r²SCAN gives the P6₃mc phase of AlN with 1.39% of its nitrogen atoms replaced by sulfur (6.7×10²⁰ cm⁻³) (supercell with periodic neutral dopants, lattice constants from r2SCAN for the undoped host, m site, no spin-orbit) (remark: not checked against measurements) a dopant-induced energy shift of the lowest level arising from conduction-band-edge splitting in the majority-spin channel of -1.007 eV, a spectral weight of the lowest sublevel of the split conduction band edge (majority spin) of 13 %, an energy shift upon doping of the second-lowest majority-spin level of the split conduction band minimum of 0.101 eV and a w2 of the split conduction band minimum (majority spin) of 84 %.
HSE06 on r2SCAN+rVV10 geometries gives 2H-MoS₂:Te (P63/mmc, 6.25% S-site substitution, [Te] = 2.3×10²¹ cm⁻³) (non-SOC calculation, bulk layered phase, ordered array of charge-neutral dopants, undoped lattice constants from r2SCAN+rVV10) (remark: not checked against measurements) an E(lowest split CBM level, doped) − E_CBM(undoped) of -0.123 eV, a spectral weight (split conduction band edge, lowest level) of 52 %, an energy shift on doping of the second-lowest component of the split conduction band minimum of -0.024 eV, a CB-edge spectral weight in the 2nd-lowest split level of 30 %, a 3rd-lowest CBM sublevel shift (doped minus undoped) of 0.032 eV and a w3 of the split conduction band minimum of 12 %.
HSE06 on r2SCAN geometries gives Bi-doped ZnO (P63mc, 6.25% of Zn sites substituted, 2.6×10²¹ cm⁻³) (periodic charge-neutral doping, pristine r2SCAN lattice constants, SOC not included) (remark: not checked against measurements) an E(lowest split CBM level, doped) − E_CBM(undoped) of -2.806 eV, a spectral weight (split conduction band edge, lowest level) of 15 %, an energy shift on doping of the second-lowest component of the split conduction band minimum of -2.650 eV, a CB-edge spectral weight in the 2nd-lowest split level of 15 %, a 3rd-lowest CBM sublevel shift (doped minus undoped) of 0.451 eV and a w3 of the split conduction band minimum of 63 %.
HSE06 on r2SCAN geometries gives MgZnO2 (Pmc21) with Nb on 12.5% of the Mg sites (2.6×10²¹ cm⁻³) (ordered alloy, periodic array of neutral dopants, at the undoped r2SCAN lattice, no spin-orbit coupling) (remark: not checked against measurements) a dopant-induced energy shift of the lowest level arising from conduction-band-edge splitting in the majority-spin channel of -0.492 eV, a spectral weight of the lowest sublevel of the split conduction band edge (majority spin) of 9 %, an energy shift upon doping of the second-lowest majority-spin level of the split conduction band minimum of -0.405 eV and a w2 of the split conduction band minimum (majority spin) of 87 %.
HSE06 on r2SCAN geometries gives Re-substituted β-Ga₂O₃ (C2/m, Re on Ga sites, Re/(Re+Ga) = 4.17 at.%, 1.6×10²¹ cm⁻³) (neutral dopant in a periodic supercell, site coordinated by 6 O, undoped r2SCAN lattice parameters, Cs site symmetry, without SOC) (remark: not checked against measurements) a dopant-induced shift of the lowest split conduction-band-edge level in the minority spin channel of -0.214 eV, a spectral weight of the lowest level of the split conduction band edge (minority spin) of 13 %, a doping-induced shift of the second-lowest level of the split conduction band edge (minority spin) of 0.147 eV and a spectral weight of the second-lowest-energy component of the split conduction band minimum in the minority-spin channel of 85 %.
r²SCAN predicts that B-doped InP (F-43m, 6.1×10²⁰ cm⁻³, 3.12% of In sites substituted) (periodically arranged neutral impurities, cell dimensions from r2SCAN+rVV10 for the undoped crystal, no spin-orbit interaction) (remark: not checked against measurements) has an E(lowest split CBM level, doped) − E_CBM(undoped) of -0.162 eV, a spectral weight (split conduction band edge, lowest level) of 87 %, an energy shift on doping of the second-lowest component of the split conduction band minimum of 0.552 eV and a CB-edge spectral weight in the 2nd-lowest split level of 11 %.
TASK on r2SCAN geometries predicts that zinc-blende SiC (3C, F-43m) with 3.12% Be substitution on the Si sublattice (1.5×10²¹ dopants/cm³) (periodic impurity array (q = 0), undoped r2SCAN latt. params., site sym. 3m, w/o SOC) (remark: not checked against measurements; another form is close in energy, and other methods may prefer it; its carriers are neither clearly free nor bound) has a dopant-induced shift of the lowest split conduction-band-edge level in the minority spin channel of 0.096 eV, a spectral weight of the lowest level of the split conduction band edge (minority spin) of 33 %, a doping-induced shift of the second-lowest level of the split conduction band edge (minority spin) of 0.189 eV and a spectral weight of the second-lowest-energy component of the split conduction band minimum in the minority-spin channel of 66 %.
TASK on r2SCAN geometries predicts that cubic SrTiO₃ (Pm-3m) with a 12.5% Nb fraction on the Ti sublattice (2.1×10²¹ cm⁻³) (periodic charge-neutral doping, pristine r2SCAN lattice constants, SOC not included) (remark: not checked against measurements; forms that distort the whole host were lower) has an E(lowest split CBM level, doped) − E_CBM(undoped) of -0.005 eV, a spectral weight (split conduction band edge, lowest level) of 84 %, an energy shift on doping of the second-lowest component of the split conduction band minimum of 0.226 eV and a CB-edge spectral weight in the 2nd-lowest split level of 15 %.